Computed values

GeI₆V₂ (space group C2/m) / r²SCAN+U+rVV10 shifted to the HSE06 gap / calculated absorption onset energy minus bandgap: 0.15 eV / direct absorption onset at α = 10 μm⁻¹: 3.37 eV / α_dir(589 nm): 0.00 per μm / ideal solar cell efficiency η (thickness L = 0.5 μm, direct absorption): 6.4 %
Tl2AtBr (space group R-3m) / r²SCAN+rVV10 shifted to the HSE06 gap / calculated absorption onset energy minus bandgap: 0.11 eV / direct absorption onset at α = 10 μm⁻¹: 3.25 eV / α_dir(589 nm): 0.00 per μm / ideal solar cell efficiency η (thickness L = 0.5 μm, direct absorption): 13.8 %
Ba₂H₅Ir (space group I4mm) / r²SCAN shifted to the HSE06 gap / calculated absorption onset energy minus bandgap: 0.01 eV / direct absorption onset at α = 10 μm⁻¹: 1.05 eV / ideal solar cell efficiency η (thickness L = 0.5 μm, direct absorption): 25.4 %
Sr3P4 (space group Fdd2) / r²SCAN+rVV10 shifted to the HSE06 gap / calculated absorption onset energy minus bandgap: 0.26 eV / direct absorption onset at α = 10 μm⁻¹: 2.01 eV / α_dir(589 nm): 15 per μm / ideal solar cell efficiency η (thickness L = 0.5 μm, direct absorption): 23.5 %